Simulation summary

r2SCAN meta-GGA predicts that SiO₂(111) surface (I4̄3m, #217) (terminated by a half-occupied layer of O, with O beneath, from the bulk band edges) has a CBM depth below vacuum of 2.87 eV. In experiments on SiO2 (phase not stated), the electron affinity is 0.9 eV.

HSE06 hybrid DFT gives the (10-1) surface of CaP7 (P21/c) (ending in Ca over 2 P, from the bulk band edges) a CBM depth below vacuum of 3.02 eV.

HSE06 hybrid DFT gives rutile TiO₂(101) surface (O-terminated, with Ti beneath, from the bulk band edges) a CBM depth below vacuum of 4.29 eV. In experiments on TiO2 (rutile, P42/mnm), the electron affinity is 3.9 eV (approximate).

r²SCAN+U gives Tl₄SrMn₃F₁₂(100) surface (Im3̄m, #229) (SrMn₃F₈-terminated, with F beneath, from the bulk band edges) a CBM depth below vacuum of 1.77 eV.